DFT results

interstitial H in amorphous In-Zn oxide (In:Zn = 2:1), 168-atom sample no. 8 by DD-PBE0 (remark: a learned potential made the glass; not checked against measurements; corrected for the glass's own relaxation) => (+1/-1) transition level below the conduction band minimum (most stable site for each charge state, hydride only for charge -1) -1.05 eV, E$_{CBM}$ − ε(+1/-1), each charge state in its own ground-state site -0.72 eV